crystal  case  functional  remark  result
hydroxylated m-HfO2(-111) (2.3 terminal OH and 2.3 μ-OH per nm²)  band of the bend of OH bonded to two Hf (mixed with the W-O stretch of O bonded to W; the highest in wavenumber of 4 such; one mode per cell) at the reacting site after the step O-H* + WF6 → O-WF5* + HF, in-plane cell area of 1.3 nm²  PBEsol  not checked against measurements; the product may have lower forms; rough, from few k-points  in-plane IR intensity per cell (x + y) 110 km/mol
AlClF2 adsorbed on Al-terminated RuAl(100)  -  detailed balance with unit sticking on optB88-vdW//rev-vdW-DF2  the same calculation in rev-vdW-DF2 missed its lab check on binding energies  desorption rate constant at 200 °C, log10(k/s⁻¹) -11.9; desorption rate constant at 300 °C, log10(k/s⁻¹) -6.8; desorption rate constant at 400 °C, log10(k/s⁻¹) -3.2
AlN(0001) with 75% OH and 25% H2O on the top-layer Al sites  -  r2SCAN ΔSCF on r2SCAN+rVV10 geometries  its lab check passed, but had no case like this; the slab has an unscreened polarization field; the surface is metastable, as it has a lower form; its calibration, in a metal, may not carry over  aluminum 2p3/2 ionisation energy (interior line, approx. 5 Å below the surface, relative to vacuum, calibrated against a single measured line) 78.52 eV
the asymmetric 50.1° grain boundary (2 -3 0)/(-2 8 -7) (Σ39) in fcc Rh  -  RPBE  not checked against measurements  interfacial energy of the grain boundary 1.42 J/m2